First-principles data

compound; space group; method; result
tetragonal Mn6AlSi; P4/mmm; DFT-r2SCAN; bulk modulus 106 GPa
tetragonal CoZn3; I4/mmm; DFT-r2SCAN; volume 12.7 Å³ per atom